{"compound": "K3ScGe2O7", "space_group": "P63/mmc", "method": "DFT (r2SCAN)", "atomic volume [Å^3/atom]": 15.9}
{"compound": "Ti6Co2Pd", "space_group": "Immm", "method": "DFT (r2SCAN)", "atomic volume [Å^3/atom]": 15.4}
{"compound": "Fr3Os2O8", "space_group": "R-3m", "method": "DFT (r2SCAN)", "atomic volume [Å^3/atom]": 22.7}
{"compound": "KSb5S8", "space_group": "Pc", "method": "r²SCAN+rVV10", "atomic volume [Å^3/atom]": 25.8}